DFT results

borophosphosilicate glass with three B and two P to 14 Si (modelled as Si28B6P4O75), one CO2 molecule, at one cell's bottleneck, in a ring of 4 Si, 1 B, 2 P and 7 O atoms, centred 1.7 Å from the nearest atom of the undisturbed glass, closest contact C to O 2.40 Å | r2SCAN on r2SCAN+rVV10 geometries (remark: not checked against measurements; the glass is a bond-switching model) | activation energy of permeability (peak of the lowest-barrier path across the glass, gas-phase reference) 1.72 eV | activation energy for diffusion, from the most stable site to the top of the easiest path through the glass 1.82 eV
hybrid organosilica glass (SiCOH) with CH₂ substituted for one in four bridging oxygens (simulation cell Si₃₂C₁₆O₄₈H₃₂), one Kr atom, one cell's bottleneck, ring composition 8 Si, 2 C, 6 O, center 1.7 Å from the nearest unperturbed host atom, shortest guest–host distance 2.77 Å (Kr–H) | PBE0-D3(BJ) on r2SCAN+rVV10 geometries (remark: not checked against measurements; the glass is a bond-switching model) | activation energy of permeability (peak of the lowest-barrier path across the glass, gas-phase reference) 0.93 eV | activation energy for diffusion, from the most stable site to the top of the easiest path through the glass 1.18 eV
OSG (SiCOH) with two methyl groups per three Si atoms (modeled as Si₂₇C₁₈O₄₅H₅₄), one HF molecule, bottleneck of one cell, d(center–nearest atom) = 1.49 Å in the unperturbed host, guest–host d_min = 1.56 Å for H···O | PBE0-D3(BJ) on r2SCAN+rVV10 geometries (remark: not checked against measurements; the glass is a bond-switching model; what the saddle joins is unconfirmed; a lower path may be missing; the top is approximate, as no saddle converged) | activation energy of permeability (peak of the lowest-barrier path across the glass, gas-phase reference) 0.02 eV | activation energy for diffusion, from the most stable site to the top of the easiest path through the glass 0.48 eV
hydrogenated amorphous silicon carbide (a-SiC:H, 42 at.% H, Si₄₀C₄₄H₆₀ cell), one NH3 molecule, passing through one cell's bottleneck ring (9 Si, 9 C), centered 1.17 Å from the nearest glass atom before insertion, nearest contact H···H = 1.51 Å | PBE0-D3(BJ) on r2SCAN+rVV10 geometries (remark: not checked against measurements; the glass is a bond-switching model; a lower path may be missing) | activation energy of permeability (peak of the lowest-barrier path across the glass, gas-phase reference) 1.59 eV | activation energy for diffusion, from the most stable site to the top of the easiest path through the glass 1.85 eV
densified non-crystalline SiO₂, one CO2 molecule, at the bottleneck of one simulation cell, within a ring of 8 Si and 8 O, centered 2.11 Å from the nearest atom of the unperturbed glass, shortest contact C···O 2.43 Å | rev-vdW-DF2 on r2SCAN+rVV10 geometries (remark: not checked against measurements; the glass is a bond-switching model; a lower path may be missing) | activation energy of permeability (peak of the lowest-barrier path across the glass, gas-phase reference) 2.39 eV | activation energy for diffusion, from the most stable site to the top of the easiest path through the glass 2.43 eV
amorphous silicon nitride with 20 at.% incorporated H (SiN:H, simulated as Si₄₄N₆₂H₂₆), one Kr atom | r2SCAN on r2SCAN+rVV10 geometries (remark: not checked against measurements; the glass is a bond-switching model) | median of E_TS − E_gas for permeation over 5 cells (TS: highest point of the easiest path through the glass, gas: free-gas reference state) 4.59 eV | activation energy for diffusion, from the most stable site to the top of the easiest path through the glass (median of 5 cells) 3.53 eV
fluorosilicate glass (SiOF) with 7% F (modelled as Si36F8O68), one Ar atom | r2SCAN on r2SCAN+rVV10 geometries (remark: not checked against measurements; the glass is a bond-switching model) | median of E_TS − E_gas for permeation over 5 cells (TS: highest point of the easiest path through the glass, gas: free-gas reference state) 0.88 eV | activation energy for diffusion, from the most stable site to the top of the easiest path through the glass (median of 5 cells) 0.93 eV
phosphosilicate glass (P/Si molar ratio 0.125, simulated as Si₃₂P₄O₇₄), one N2 molecule, closest guest–host pair N···O at 2.73 Å, in one cell's bottleneck, bounded by a ring of 8 Si, 2 P and 10 O and centred 2.22 Å from the nearest atom of the glass without the guest | r2SCAN+rVV10 (remark: not checked against measurements; the glass is a bond-switching model) | activation energy of permeability (peak of the lowest-barrier path across the glass, gas-phase reference) 0.76 eV | activation energy for diffusion, from the most stable site to the top of the easiest path through the glass 0.98 eV | zero-point energy (ZPE) correction to the energy barrier for permeation 0.05 eV
hydrogenated amorphous carbon with 36 atomic percent hydrogen (simulated as C₉₆H₅₄), one N2 molecule, at the bottleneck of one cell, 21-membered C ring, centered 1.34 Å from the nearest atom of the unperturbed glass, shortest contact N–H 2.03 Å | r2SCAN on r2SCAN+rVV10 geometries (remark: not checked against measurements; the glass is a bond-switching model; for the intact gas, which may also react with the glass) | activation energy of permeability (peak of the lowest-barrier path across the glass, gas-phase reference) 1.66 eV | activation energy for diffusion, from the most stable site to the top of the easiest path through the glass 1.74 eV
amorphous SiBCN with 8 at.% H (Si₂₈B₂₄N₅₄C₈H₁₀ model), one NH3 molecule, bottleneck of one cell, d(center–nearest atom) = 1.35 Å in the unperturbed host, guest–host d_min = 1.63 Å for N···H | r2SCAN on r2SCAN+rVV10 geometries (remark: not checked against measurements; the glass is a bond-switching model; for the intact gas, which may also react with the glass; the gas only turns or shifts at the saddle; the barrier is only a lower bound for its path; a lower path may be missing) | activation energy of permeability (peak of the lowest-barrier path across the glass, gas-phase reference) 0.80 eV | activation energy for diffusion, from the most stable site to the top of the easiest path through the glass 2.41 eV
a-BN with sp² hybridization, one He atom | r2SCAN on r2SCAN+rVV10 geometries (remark: not checked against measurements; the glass is a bond-switching model) | median of E_TS − E_gas for permeation over 5 cells (TS: highest point of the easiest path through the glass, gas: free-gas reference state) 1.10 eV | activation energy for diffusion, from the most stable site to the top of the easiest path through the glass (median of 5 cells) 1.11 eV